Computed values

Calculations on Ca2Co4Ge3P (#99) with r2SCAN+rVV10 yield a density of states within about 0.4 eV of the Fermi level of 0.487 states/eV per atom, a spin polarisation near the Fermi level of 13.71 % and a largest spin moment on one atom of 0.543 μB.

Calculations on ClHgIn (#139) with r2SCAN+rVV10 yield a lattice constant a of 4.323 Å and a lattice constant c of 17.66 Å.

Calculations on AuGe2LaPd (#129) with PET-MAD-S 1.6 (machine-learned potential) yield a shear modulus (Hill average) of 35.26 GPa, a Young's modulus (Hill average) of 94.67 GPa, an elastic constant C11 of 148.8 GPa, an elastic constant C12 of 54.82 GPa, an elastic constant C13 of 89.82 GPa and an elastic constant C33 of 140.1 GPa.

With PBEsol, we obtain for Au substituting for Ge in beta-Ge3N4 (P63/m) (1 in 18) a substitution energy of 6.59 eV.

Calculations on Ni6PdPt2 (#136) with PBEsol yield a volume of 12.0 Å³/atom.

With r2SCAN, we obtain for SrCuAs (P-6m2) a lattice constant a of 4.209 Å, a lattice constant c of 4.388 Å, a density of 5.576 g/cm³, a mean distance to the nearest neighbour of 2.711 Å and a mean distance from Sr to its 12 nearest neighbours of 3.274 Å.

Calculations on HfS6Zr2 (#162) with rev-vdW-DF2 yield a shear modulus (Hill average) of 26.47 GPa, a Young's modulus (Hill average) of 64.34 GPa, an elastic constant C11 of 137.5 GPa, an elastic constant C12 of 26.63 GPa, an elastic constant C13 of 8.48 GPa and an elastic constant C33 of 40.20 GPa.

Calculations on a FePd3(11-20) slab (#166) (4.1-Å-thick slab) with r2SCAN+rVV10 yield a work function of 4.55 eV.